DFT results

We ran r²SCAN+rVV10 on AlMe3 adsorbed on bare β-Mo2N(001) (molecular adsorption, coverage 0.69 nm⁻²) (remark: the surface is metastable, as it has a lower form) and found that its d_min(Al_ads-Mo_surf) is 2.59 angstrom, its d_min(C_ads-Mo_surf) is 2.38 angstrom, its largest change in aluminum-carbon bond length on adsorption is 0.190 angstrom and its largest change in carbon-hydrogen bond length on adsorption is 0.019 angstrom.

When Al(acac)(CH3)2 on the Mo(321) surface (acac: acetylacetonate) is calculated with rev-vdW-DF2 (remark: some starts fell apart, so it may be short-lived), the d_min(Al–Mo), adsorbate Al to surface Mo is 2.78 angstrom, the d_min(C–Mo), adsorbate C to surface Mo is 2.29 angstrom, the d_min(O–Mo), adsorbate O to surface Mo is 2.07 angstrom, the longest Al–C bond in the adsorbed species is 2.20 angstrom, the d_max(C-C) within the adsorbate is 1.51 angstrom and the longest C–O bond in the adsorbed species is 1.41 angstrom.